Calculated properties

Within r2SCAN-D4//ωB97X-D3(BJ), the formation of PtO(CH₃)₂(CO)₂ and N₂ from Pt(CH₃)₂(CO)₂ and N₂O by gas-phase O-atom transfer (remark: the same calculation in ωB97M-V missed its lab check on transition metals' reaction enthalpies; a species has a lower, rearranged form) is found to have a reaction enthalpy at 298 K of 65.3 kJ/mol.

Within r2SCAN+rVV10, the band of the O-H stretch of hydrogen-bonded OH bonded to two Al (the higher in wavenumber of 2 such; one mode per cell) at the reacting site after the step O-H* + O-HfCl3* → (O)2HfCl2* + HCl (earlier: HfCl4 binds at O-H and loses Cl as HCl) on hydroxyl-covered (0001) face of alpha-Al₂O₃ with 15.3 bridged OH groups/nm² (computational cell 1.4 nm² in area) (remark: such values missed their lab check in r2SCAN+rVV10; the product may have lower forms) is found to have a harmonic wavenumber of 3657 cm-1 and a harmonic wavenumber with D in place of H of 2663 cm-1.

In_Ti in titanium monosilicide (TiSi) (#62) was studied in DFT-r2SCAN, where its Bader charge of In equals 0.52 e, its magnetic moment of In equals 0 μB, its relaxation volume equals 8.2 Å³, its shortest In-Si distance equals 2.59 Å and its shortest In-Ti distance equals 3.09 Å.

Within ωB97M-V//ωB97X-D3(BJ), gaseous Pt(C2Me2)(CO) (name: (2-butyne)(carbonyl)platinum) (remark: not checked against measurements) is found to have an adiabatic ionization energy of 7.73 eV.

Within TASK, hydrogen interstitial near the interface between orthorhombic HfO₂(100) and amorphous Al₂O₃ (depth of 3.5 Å in amorphous Al₂O₃ from interface 1, 1 O neighbor(s) in charge state +1, 2 Al neighbor(s) in charge state -1) (remark: one site in one model; a metastable level in HSE06; the same calculation in HSE06 missed its lab check) is found to have a transition level above valence band of orthorhombic HfO2 (0/-1) of 1.69 eV.

Within DFT-r2SCAN, Br diffusing interstitially in ruthenium aluminide (RuAl) (#221) (at the energy maximum along the 3D migration pathway, 4 Ru and 4 Al around Br, host Ru pushed off regular sites) (remark: rough, from a coarse k-mesh) is found to have a relaxation volume of 30.1 Å³.

NH₃-promoted aqueous hydrolysis of the Si-O bond at Si(OH)₂-O in the SiO₂ ring model Si(OH)₂O(SiH₂O)₄ (3 additional explicit H₂O, etchant at 1 mol L⁻¹, associative reaction path) was studied in LC-ωPBE-D3(BJ)/SMD//B3LYP-D4 (remark: this method missed its lab check; the change with temperature is unreliable), where its log10 of the Eyring rate per bond in s⁻¹ (80 °C, 1 mol/L of etchant) equals 2.5.

Within DD-PBE0 on HSE06 geometries, the (C_Si–Zr_Si) defect complex in quartz (silicon dioxide) (#154) (charge -1, spin 1/2, about C1 symmetry, nucleus: Si with 4 O at 1.60 to 1.62 Å, 2.54 Å from the atom with the most spin) (remark: a lower, rearranged state exists) is found to have a net spin on the atom (in its Voronoi cell) of 0.002 electrons.

Mn_Sn in rutile stannic oxide (#136) (charge -1, spin 2, about C2h symmetry, nucleus: Sn with 6 O at 2.06 to 2.10 Å, 3.66 Å from the atom with the most spin, mean of 2 alike) was studied in DFT-HSE06 (remark: the isotropic part lacks core polarization), where its principal ¹¹⁹Sn hyperfine value (smallest in size) equals -18.3 MHz, its principal ¹¹⁹Sn hyperfine value (middle in size) equals -18.6 MHz and its principal ¹¹⁹Sn hyperfine value (largest in size) equals -20.8 MHz.

The (P_In–V_In) defect complex in ZB indium(III) phosphide (charge 0, spin 1/2, about Cs symmetry, nucleus: In with 4 P at 2.51 to 2.73 Å, 6.27 Å from the atom with the most spin, mean of 2 alike) was studied in r2SCAN on HSE06 geometries (remark: a lower, rearranged state exists), where its net spin on the atom (in its Voronoi cell) equals 0.008 electrons.

Within rev-vdW-DF2, the reaction SiO* → O* + Si* on Si-terminated Mo3Si(110) precovered with 11.8 O per nm² (slab area 1.35 × 10⁻¹⁴ cm² per cell) (remark: this method missed its lab check on clean surfaces' barriers; the layer has a lower arrangement that the search missed; the barrier may be too high, as the path starts above the reactants' lowest state; the saddle has no imaginary mode on a rigid slab; the surface itself rearranges; the layer rearranges into a higher form than its reference, and a lower one may exist; any barrier to entering the layer is left out) is found to have an energy of the transition state relative to the gas-phase reactant of -0.91 eV.

GaAs (F-43m) with Pb on 3.12% of the Ga sites (6.9×10²⁰ cm⁻³) (periodic array of neutral dopants, at the undoped r2SCAN lattice, no spin-orbit coupling) was studied in TASK on r2SCAN geometries (remark: not checked against measurements; one dopant per cell can't show mixed charge states), where its number of free carriers per dopant in the host's bands equals 0.00.

Within ωB97M-V//ωB97X-D3(BJ), gaseous CoH(iPr-amd) (name: (N,N'-diisopropylacetamidinato)hydridocobalt) (remark: not checked against measurements) is found to have an adiabatic electron affinity of 0.65 eV and an anion vertical detachment energy of 1.01 eV.

The reaction Si2H6(g) → SiH3* + SiH3* (dissociative adsorption; SiH3 goes to the Sb atom and SiH3 to the Al atom) at two bonded surface atoms (bare Al and bare Sb) on bare AlSb(110) (slab model with a 1.61 nm² lateral cell) was studied in RPBE//r2SCAN+rVV10 (remark: not checked against measurements), where its adsorption energy before reaction (negative if bound) equals 0.13 eV and its reaction energy (from the separated reactants to the product) equals -0.12 eV.

Within HSE06 + one-dimensional multiphonon theory, a vacancy of O in wurtzite BeO (P63mc) (net spin 0 μB at charge -2 and 1 μB at charge -3) (remark: a lower electronic state was found; one charge is never the lowest (negative U); one vibration describes it poorly; the repulsion is overstated; such values missed their lab check badly, and real capture can be far faster) is found to have a direct multiphonon capture cross-section at 300 K (electron capture at charge -2) of 5.4e-23 cm², a direct multiphonon capture cross-section at 450 K (electron capture at charge -2) of 7.4e-22 cm², a direct multiphonon capture coefficient at 300 K (electron capture at charge -2) of 8.4e-16 cm³/s and an activation energy of the capture cross-section near 300 K (electron capture at charge -2) of 0.17 eV.

Within r2SCAN+rVV10, the band of the symmetric C-H stretch of CH3 bonded to O (one mode per cell) at the reacting site before the step OMe* → H2C=O* + H* (earlier: OMe is adsorbed alone) on bare Ru(0001) surface (computational cell 1.0 nm² in area) (remark: not checked against measurements) is found to have an infrared intensity (per cell, field normal to the surface) of 22 km/mol.

The (La_Zr–Si_Zr) defect complex in m-zirconium dioxide (charge -1, C1 symmetry, local vibrational mode: the highest of 3, mainly a stretch of O-Si) was studied in DFT-r2SCAN, where its share of the mode's kinetic energy (on an O 1.62 Å from the defect's Si) equals 0.71, its share of the mode's kinetic energy (on the defect's Si) equals 0.19 and its share of the mode's kinetic energy (on an O 1.67 Å from the defect's Si) equals 0.04.

Within r2SCAN with semicore states, an In atom (bonded to 6 O at 2.13 to 2.27 Å) in amorphous InZnO_x (In/Zn = 1/1) (no defects, quench #6) (remark: such values missed their lab check, which had only other elements; a learned potential made the glass) is found to have a quadrupole coupling C_Q of ¹¹⁵In of -91 MHz.

Within r2SCAN+rVV10, the TiN/Al₀.₆₇Sc₀.₃₃N/TiN stack in short circuit ((0001)-oriented wurtzite film, Ti-terminated (111) electrodes) (8 cation planes thick, ordered alloy with zigzag chains of the rarer cation, rock-salt TiN strained to fit the film, single domain, with Y in place of all the outermost cations at its top interface, polarized away from the top interface, at the interface that the polarization points toward) (remark: not checked against measurements; the electrode is strained by up to 5.6%) is found to have a distance from the film's outermost cations to the electrode's first plane of 2.61 Å, a buckling of the electrode's first plane of 0.20 Å, a Bader charge of the nearer half of the electrode of -0.10 e/nm², a mean Bader charge of the film's outermost N of -2.23 e and a greatest height of the film's N beyond its outermost cations of -0.54 Å.

Within r2SCAN with semicore states, an O atom (bonded to 4 In at 2.10 to 2.33 Å) in amorphous phase of In-Ga-Zn-O with 3:2:1 cation stoichiometry (no defects, quench #6) (remark: such values missed their lab check; a learned potential made the glass; the sign means little, as η is near 1) is found to have a quadrupole coupling C_Q of ¹⁷O of -2.01 MHz.

Within a mean-field microkinetic model on RPBE//rev-vdW-DF2 (worse than guessing on published processes), thermally activated (plasma-free) ALD of CoSi₂ on CoSi₂(110) exposing both Co and Si, half-cycles in the order Co₂(CO)₈, SiH₃Cl (doses: 10 Pa for 2 s then 100 Pa for 10 s, with 5 s purges) (remark: this model missed its lab check; growth from the precursor alone may be false; the model has no sink for the precursor's carbon, so any that stays limits growth; some by-products' volatility is assumed; saturation is unsure, as dense layers rebuild the surface; a dose's limit may be the assumed depth at some temperatures) is found to have a lowest temperature of the ALD window (scanned from 50 to 400 °C) of 200 °C.

Rh_Al in ordered AlSb₀.₅As₀.₅ (#115) (ordered alloy) was studied in r2SCAN+rVV10, where its distance from the Rh atom to its nearest neighbour, As (charge +2) equals 2.40 Å, its displacement of the Rh atom from the lattice site (charge +2) equals 0.19 Å, its distance from the Rh atom to its nearest neighbour, As (charge +1) equals 2.41 Å, its displacement of the Rh atom from the lattice site (charge +1) equals 0.24 Å, its distance from the Rh atom to its nearest neighbour, As (charge 0) equals 2.41 Å and its displacement of the Rh atom from the lattice site (charge 0) equals 0.33 Å.

Within optB86b-vdW on r2SCAN geometries, Cr_Hf in hafnium (Hf) (#194) (remark: not checked against measurements) is found to have a solution energy (against bulk Cr) of 1.21 eV.

The recoil ejection of N from the surface of initially bare Cu(111), then modified (added N: 18.2 per nm²) (kick along the outward normal to the N atom, which has 4 N-Cu bonds to the surface and is outermost, 0.66 nm² cell at 0 K) was studied in r2SCAN molecular dynamics (remark: not checked against measurements), where its outward kinetic energy left to the N once it has escaped (estimated after a recoil of 6.513 eV) equals 0.46 eV and its outward kinetic energy left to the N once it has escaped (estimated after a recoil of 8.132 eV) equals 2.28 eV.